First-principles data

crystal & symmetry & system & method & remark & result \\
\hline
slab model of the monoclinic Hf$_{0.5}$Zr$_{0.5}$O$_2$ (111) surface (P21/c, free-standing, 3 cation layers) & - & Hf and Zr ordered on alternate planes, bare slab with its in-plane cell relaxed, areas taken before relaxation & r2SCAN+rVV10 & not checked against measurements & ⟨d$_M$–O⟩ for surface μ_2-O 1.99 Å; average Bader charge on surface O atoms bonded to 2 cations -1.25 e; ⟨d$_M$–O⟩ for surface μ_3-O 2.13 Å; average Bader charge on surface O atoms bonded to 3 cations -1.33 e; ⟨d$_M$–O⟩ for surface μ_4-O 2.20 Å; average Bader charge on surface O atoms bonded to 4 cations -1.35 e \\
reactant complex of the gas-phase oxidative addition MoCp2 + SiH2Cl2 → Mo(SiH2Cl)Cp2Cl & - & spin triplet & r2SCAN-D4//ωB97X-D3(BJ) & not checked against measurements & H(298 K) − ΣH(free reactants, 298 K) -13.8 kJ mol⁻¹ \\
amorphous InGaZnO4 (cooled at 3 K/ps) & - & In atom (bonded to 6 O at 2.06 to 2.30 Å), defect-free, quenched sample 5 & r²SCAN & such values missed their lab check, which had only other elements; a learned potential made the glass & ¹¹⁵In NMR quadrupolar coupling parameter C_Q -169 MHz; quadrupole asymmetry parameter η 0.77 \\
the gas-phase reaction Ti(NiPr2)4 → TiH(NiPr2)3 + iPrN=CMe2 & - & - & PBE0-D3(BJ) & - & transition-state imaginary wavenumber (magnitude) 219 cm-1; breaking C-H bond length in the transition state 1.835 Å; breaking Ti-N bond length in the transition state 2.668 Å; interatomic distance between titanium and hydrogen in the transition state, for the bond that forms 1.773 Å \\
free-standing (11-20) film of 8 cation layers cut from hexagonal (P-3m1) La2O3 & - & Miller indices referred to a 3.9 × 3.9 × 6.1 Å cell, clean surface & r2SCAN+rVV10 & not checked against measurements & surface stress f$_{xx}$ (x along the 6.08 Å cell edge, tensile > 0) -0.29 N/m; diagonal component of the surface stress tensor perpendicular to the 6.08 Å lattice vector (tension taken as positive) 1.51 N/m; absolute value of the shear surface stress τ$_{xy}$ with x parallel to the 6.08 Å lattice vector 1.06 N/m \\
monoclinic ZrO$_2$(-111), hydroxylated (4.5 bridging OH per nm²) & - & reaction O-H* + HfCl4 → O-HfCl3* + HCl at a full inhibitor layer of trimethoxy(propyl)silane (bound by Si(nPr)(OMe)3 + H* → SiC5H13O2* + CH4O; 2.3 per nm²), less one molecule per cell,, surface cell area 1.33 nm², p = 10 Pa & transition-state theory on ωB97M-V//r2SCAN+rVV10 & not checked against measurements; no saddle was found; the products lie above the transition state; with estimated vibrations & log10(net TOF / s⁻¹) at 150 °C, without competing reactions 1.0; log10(net TOF / s⁻¹) at 250 °C, without competing reactions 3.6; log10(net TOF / s⁻¹) at 350 °C, without competing reactions 4.1 \\
wurtzite GaN & P6$_3$mc, No. 186 & defect pair of a Ga-site vacancy and substitutional As on the N site, net magnetization 1 μB (q = -2), 0 μB (q = -3) & HISS & this method missed its lab check & triple acceptor level (-3/-2) above E$_v$ 3.29 eV; triple acceptor level (-3/-2) below E$_c$ 0.77 eV \\
bare TiSi$_2$ (C54) (001) & - & dicarbonyl(methylcyclopentadienyl)(nitrosyl)molybdenum adsorbed, 1.57 nm² supercell & r2SCAN+rVV10 & the adsorbed molecule has a nearly broken bond; the slab has a lower form & difference in cell dipole moment, after minus before adsorption (positive if its positive end points outward) 0.08 e Å; work function change ΔΦ on adsorption -0.11 eV; zero-point energy correction to the adsorption energy 0.00 eV; adsorption entropy ΔS$_{ads}$ at 250 °C and 1 bar, harmonic approximation -273 J/(mol K) \\
amorphous gallium zinc oxide with an atomic Ga:Zn ratio of 2:1 & - & Ga atom (with a share of the trapped electrons; neighbours O at 1.87, 1.89 and 1.97 Å; nearest metal Ga at 2.38 Å; 3.97 Å from the defect) at interstitial H (charge -1; as a hydroxyl; nearest metals Ga at 2.4 Å, Ga at 2.4 Å, Ga at 2.5 Å, Ga at 2.5 Å and Ga at 2.6 Å) & r2SCAN ΔSCF & not checked against measurements; a learned potential made the glass; metals trap two of the electrons, and in HSE06 such forms are almost never as stable as charge +1; without the cell's charged background, about 0.2 eV higher per unit of positive charge & ΔBE(Ga 2p) relative to the Ga mean in the defect-free film -0.42 eV \\
single Pt-for-Ta substitution 4.2 Å under the terminating Si plane of TaSi$_2$(10-12) & - & - & RPBE on rescaled rev-vdW-DF2 geometries & the same calculation in rev-vdW-DF2 missed its lab check on pure metals & substitutional energy of Pt at the Ta site (μ_Pt and μ_Ta from the pure solids) 1.60 eV \\
reaction Mo(C6H6)2* + O* → Mo(cyclo[CCHCHCHCHCH])(C6H6)* + OH* on Mo(110) precovered with 4.6 O per nm² & - & surface cell area 1.75 nm² & harmonic transition-state theory on optB88-vdW//rev-vdW-DF2 & the same calculation in rev-vdW-DF2 missed its lab check on clean surfaces' barriers; may be too fast, as any rise to the separated fragments isn't counted & log10(k$_f$/s⁻¹) at 200 °C, per site at unit coverages -2.9; log10(k$_f$/s⁻¹) at 300 °C, per site at unit coverages -0.1; log10(k$_f$/s⁻¹) at 400 °C, per site at unit coverages 1.9 \\
a (001) superlattice of perovskite SrTiO3 and CaHfO3 & - & 1 and 1 cation planes in turn, stress-free, space group Pc, pseudocubic axes a ≤ b & r2SCAN+rVV10 & not checked against measurements; the cell is polar, so this may be a frozen ferroelectric's response; omits the quantum motion that keeps real SrTiO3 non-polar & P$_{ion}$ (formal charges) 17.9 μC cm⁻² \\